First-principles data

Q: What does rev-vdW-DF2 give for RhI3/RhAl(110) with mixed Al/Rh termination (remark: this method missed its lab check on binding energies; some starts fell apart, so it may be short-lived)?
A: The Gibbs adsorption energy within the harmonic approximation at 200 °C and 10 Pa is -4.77 eV, the Gibbs adsorption energy within the harmonic approximation at 300 °C and 10 Pa is -4.48 eV and the Gibbs adsorption energy within the harmonic approximation at 400 °C and 10 Pa is -4.20 eV.

Q: What does optB88-vdW//rev-vdW-DF2 give for adsorbed CO on Si-terminated TaSi2(10-12) (remark: the same calculation in rev-vdW-DF2 missed its lab check on binding energies)?
A: The Gibbs adsorption energy within the harmonic approximation at 200 °C and 10 Pa is -0.24 eV, the Gibbs adsorption energy within the harmonic approximation at 300 °C and 10 Pa is -0.01 eV and the Gibbs adsorption energy within the harmonic approximation at 400 °C and 10 Pa is 0.22 eV.

Task: estimate the rev-vdW-DF2 result for HI adsorbed on N/Ti-terminated TiN(100) (remark: this method missed its lab check on binding energies).
Answer: Gibbs adsorption energy within the harmonic approximation at 200 °C and 10 Pa 0.69 eV, Gibbs adsorption energy within the harmonic approximation at 300 °C and 10 Pa 0.90 eV and Gibbs adsorption energy within the harmonic approximation at 400 °C and 10 Pa 1.11 eV

Q: What does RPBE//rev-vdW-DF2 give for AlCl3/Al3Sc(111) with mixed Al/Sc termination (remark: the same calculation in rev-vdW-DF2 missed its lab check on binding energies)?
A: The Gibbs adsorption energy within the harmonic approximation at 200 °C and 10 Pa is 0.29 eV, the Gibbs adsorption energy within the harmonic approximation at 300 °C and 10 Pa is 0.53 eV and the Gibbs adsorption energy within the harmonic approximation at 400 °C and 10 Pa is 0.76 eV.

Q: What does RPBE//rev-vdW-DF2 give for the SiH2F2 adsorbate on Mo(110) (remark: the same calculation in rev-vdW-DF2 missed its lab check on binding energies; some starts fell apart, so it may be short-lived)?
A: The Gibbs adsorption energy within the harmonic approximation at 200 °C and 10 Pa is -0.22 eV, the Gibbs adsorption energy within the harmonic approximation at 300 °C and 10 Pa is 0.03 eV and the Gibbs adsorption energy within the harmonic approximation at 400 °C and 10 Pa is 0.29 eV.

Q: What does optB88-vdW//rev-vdW-DF2 give for the ZnCl2 adsorbate on Ru(0001) (remark: the same calculation in rev-vdW-DF2 missed its lab check on binding energies; some starts fell apart, so it may be short-lived)?
A: The Gibbs adsorption energy within the harmonic approximation at 200 °C and 10 Pa is -0.85 eV, the Gibbs adsorption energy within the harmonic approximation at 300 °C and 10 Pa is -0.63 eV and the Gibbs adsorption energy within the harmonic approximation at 400 °C and 10 Pa is -0.41 eV.

Task: estimate the rev-vdW-DF2 result for Zn(C2H5)(acac)(ads) on Cu(111) (acac: acetylacetonate) (remark: this method missed its lab check on binding energies).
Answer: Gibbs adsorption energy within the harmonic approximation at 200 °C and 10 Pa 0.18 eV, Gibbs adsorption energy within the harmonic approximation at 300 °C and 10 Pa 0.46 eV and Gibbs adsorption energy within the harmonic approximation at 400 °C and 10 Pa 0.73 eV

Task: estimate the rev-vdW-DF2 result for tmeda adsorbed on Co/Si-terminated CoSi(100) (tmeda: tetramethylethylenediamine) (remark: this method missed its lab check on binding energies).
Answer: Gibbs adsorption energy within the harmonic approximation at 200 °C and 10 Pa -0.42 eV, Gibbs adsorption energy within the harmonic approximation at 300 °C and 10 Pa -0.11 eV and Gibbs adsorption energy within the harmonic approximation at 400 °C and 10 Pa 0.20 eV

Task: estimate the optB88-vdW//rev-vdW-DF2 result for SiI3OC(CH3)(CHC(CH3)(O)) adsorbed on Si-terminated MnP-type RhSi(011) (axes b < a < c) (remark: the same calculation in rev-vdW-DF2 missed its lab check on binding energies; a lower, chelated state may have been missed).
Answer: Gibbs adsorption energy within the harmonic approximation at 200 °C and 10 Pa -1.08 eV, Gibbs adsorption energy within the harmonic approximation at 300 °C and 10 Pa -0.75 eV and Gibbs adsorption energy within the harmonic approximation at 400 °C and 10 Pa -0.43 eV

Q: What does optB88-vdW//rev-vdW-DF2 give for SiH3CH3/NiSi(111) with mixed Ni/Si termination (remark: the same calculation in rev-vdW-DF2 missed its lab check on binding energies)?
A: The Gibbs adsorption energy within the harmonic approximation at 200 °C and 10 Pa is 0.62 eV, the Gibbs adsorption energy within the harmonic approximation at 300 °C and 10 Pa is 0.83 eV and the Gibbs adsorption energy within the harmonic approximation at 400 °C and 10 Pa is 1.04 eV.

Q: What does rev-vdW-DF2 give for SiCl2F2 adsorbed on Si-terminated NiSi2(111) (remark: this method missed its lab check on binding energies)?
A: The Gibbs adsorption energy within the harmonic approximation at 200 °C and 10 Pa is 0.88 eV, the Gibbs adsorption energy within the harmonic approximation at 300 °C and 10 Pa is 1.12 eV and the Gibbs adsorption energy within the harmonic approximation at 400 °C and 10 Pa is 1.35 eV.

Q: What does rev-vdW-DF2 give for Ru(chd)(CO)3 adsorbed on Ru/Si-terminated CsCl-type RuSi(110) (chd: 1,3-cyclohexadiene) (remark: this method missed its lab check on binding energies)?
A: The Gibbs adsorption energy within the harmonic approximation at 200 °C and 10 Pa is 0.70 eV, the Gibbs adsorption energy within the harmonic approximation at 300 °C and 10 Pa is 0.98 eV and the Gibbs adsorption energy within the harmonic approximation at 400 °C and 10 Pa is 1.25 eV.

Task: estimate the r2SCAN+rVV10//rev-vdW-DF2 result for MoBr4 adsorbed on Mo/Si-terminated tetragonal MoSi2(110) (remark: the same calculation in rev-vdW-DF2 missed its lab check on binding energies).
Answer: Gibbs adsorption energy within the harmonic approximation at 200 °C and 10 Pa -3.97 eV, Gibbs adsorption energy within the harmonic approximation at 300 °C and 10 Pa -3.67 eV and Gibbs adsorption energy within the harmonic approximation at 400 °C and 10 Pa -3.38 eV

Q: What does rev-vdW-DF2 give for Al(CH3)ClI adsorbed on Al-terminated γ-TiAl(110) (remark: this method missed its lab check on binding energies; some starts fell apart, so it may be short-lived)?
A: The Gibbs adsorption energy within the harmonic approximation at 200 °C and 10 Pa is -0.45 eV, the Gibbs adsorption energy within the harmonic approximation at 300 °C and 10 Pa is -0.17 eV and the Gibbs adsorption energy within the harmonic approximation at 400 °C and 10 Pa is 0.10 eV.

Q: What does rev-vdW-DF2 give for the HCHO adsorbate on Ir(211) (remark: this method missed its lab check on binding energies)?
A: The Gibbs adsorption energy within the harmonic approximation at 200 °C and 10 Pa is -0.53 eV, the Gibbs adsorption energy within the harmonic approximation at 300 °C and 10 Pa is -0.27 eV and the Gibbs adsorption energy within the harmonic approximation at 400 °C and 10 Pa is -0.02 eV.

Q: What does r2SCAN+rVV10//rev-vdW-DF2 give for CH3F adsorbed on Rh(211) (remark: the same calculation in rev-vdW-DF2 missed its lab check on binding energies; the slab's lower magnetic state isn't used)?
A: The Gibbs adsorption energy within the harmonic approximation at 200 °C and 10 Pa is 0.52 eV, the Gibbs adsorption energy within the harmonic approximation at 300 °C and 10 Pa is 0.71 eV and the Gibbs adsorption energy within the harmonic approximation at 400 °C and 10 Pa is 0.91 eV.

Q: What does optB88-vdW//rev-vdW-DF2 give for CH3CH(CH3)NH2 adsorbed on Al/Ni-terminated NiAl(110) (remark: the same calculation in rev-vdW-DF2 missed its lab check on binding energies)?
A: The Gibbs adsorption energy within the harmonic approximation at 200 °C and 10 Pa is 0.09 eV, the Gibbs adsorption energy within the harmonic approximation at 300 °C and 10 Pa is 0.34 eV and the Gibbs adsorption energy within the harmonic approximation at 400 °C and 10 Pa is 0.59 eV.

Task: estimate the RPBE//rev-vdW-DF2 result for CF2CCHCCF/θ-CuAl2(001) (Al-terminated) (remark: the same calculation in rev-vdW-DF2 missed its lab check on binding energies).
Answer: Gibbs adsorption energy within the harmonic approximation at 200 °C and 10 Pa -1.79 eV, Gibbs adsorption energy within the harmonic approximation at 300 °C and 10 Pa -1.46 eV and Gibbs adsorption energy within the harmonic approximation at 400 °C and 10 Pa -1.14 eV

Q: What does optB88-vdW//rev-vdW-DF2 give for SiH2Br2* on TiSi2(131) (C54 phase, Si/Ti termination, cell with a < b < c) (remark: the same calculation in rev-vdW-DF2 missed its lab check on binding energies; an adsorbate has partly split; some starts fell apart, so it may be short-lived)?
A: The Gibbs adsorption energy within the harmonic approximation at 200 °C and 10 Pa is -0.73 eV, the Gibbs adsorption energy within the harmonic approximation at 300 °C and 10 Pa is -0.47 eV and the Gibbs adsorption energy within the harmonic approximation at 400 °C and 10 Pa is -0.22 eV.

Q: What does optB88-vdW//rev-vdW-DF2 give for the O2 adsorbate on W(110) (remark: the same calculation in rev-vdW-DF2 missed its lab check on binding energies; some starts fell apart, so it may be short-lived)?
A: The Gibbs adsorption energy within the harmonic approximation at 200 °C and 10 Pa is -0.50 eV, the Gibbs adsorption energy within the harmonic approximation at 300 °C and 10 Pa is -0.27 eV and the Gibbs adsorption energy within the harmonic approximation at 400 °C and 10 Pa is -0.05 eV.

Q: What does r2SCAN+rVV10//rev-vdW-DF2 give for adsorbed AlBrI2 on Al-terminated Al3Ta(110) (remark: the same calculation in rev-vdW-DF2 missed its lab check on binding energies)?
A: The Gibbs adsorption energy within the harmonic approximation at 200 °C and 10 Pa is -1.31 eV, the Gibbs adsorption energy within the harmonic approximation at 300 °C and 10 Pa is -1.04 eV and the Gibbs adsorption energy within the harmonic approximation at 400 °C and 10 Pa is -0.77 eV.

Q: What does rev-vdW-DF2 give for Al(acac)Cl2 adsorbed on Al/Ir-terminated IrAl(110) (acac: acetylacetonate) (remark: this method missed its lab check on binding energies; some starts fell apart, so it may be short-lived)?
A: The Gibbs adsorption energy within the harmonic approximation at 200 °C and 10 Pa is -0.18 eV, the Gibbs adsorption energy within the harmonic approximation at 300 °C and 10 Pa is 0.17 eV and the Gibbs adsorption energy within the harmonic approximation at 400 °C and 10 Pa is 0.50 eV.

Q: What does r2SCAN+rVV10//rev-vdW-DF2 give for ZrBr3 adsorbed on Si-terminated ZrSi2(021) (axes c < a < b) (remark: the same calculation in rev-vdW-DF2 missed its lab check on binding energies)?
A: The Gibbs adsorption energy within the harmonic approximation at 200 °C and 10 Pa is -2.14 eV, the Gibbs adsorption energy within the harmonic approximation at 300 °C and 10 Pa is -1.85 eV and the Gibbs adsorption energy within the harmonic approximation at 400 °C and 10 Pa is -1.57 eV.

Task: estimate the rev-vdW-DF2 result for PtCl2(ads) on PtSi(011) (b < a < c setting) with outermost Si layer (remark: this method missed its lab check on binding energies).
Answer: Gibbs adsorption energy within the harmonic approximation at 200 °C and 10 Pa -3.15 eV, Gibbs adsorption energy within the harmonic approximation at 300 °C and 10 Pa -2.91 eV and Gibbs adsorption energy within the harmonic approximation at 400 °C and 10 Pa -2.66 eV

Q: What does rev-vdW-DF2 give for Al(CH3CH(CH2)CH3)3 on Al-terminated RuAl(100) (remark: this method missed its lab check on binding energies)?
A: The Gibbs adsorption energy within the harmonic approximation at 200 °C and 10 Pa is -0.02 eV, the Gibbs adsorption energy within the harmonic approximation at 300 °C and 10 Pa is 0.29 eV and the Gibbs adsorption energy within the harmonic approximation at 400 °C and 10 Pa is 0.60 eV.

Q: What does rev-vdW-DF2 give for CH3CH2CH3/CoAl(110) with mixed Al/Co termination (remark: this method missed its lab check on binding energies)?
A: The Gibbs adsorption energy within the harmonic approximation at 200 °C and 10 Pa is 0.72 eV, the Gibbs adsorption energy within the harmonic approximation at 300 °C and 10 Pa is 0.94 eV and the Gibbs adsorption energy within the harmonic approximation at 400 °C and 10 Pa is 1.16 eV.

Task: estimate the rev-vdW-DF2 result for adsorbed SiH3I on Si-terminated Mo3Si(110) (remark: this method missed its lab check on binding energies; some starts fell apart, so it may be short-lived).
Answer: Gibbs adsorption energy within the harmonic approximation at 200 °C and 10 Pa -0.44 eV, Gibbs adsorption energy within the harmonic approximation at 300 °C and 10 Pa -0.18 eV and Gibbs adsorption energy within the harmonic approximation at 400 °C and 10 Pa 0.08 eV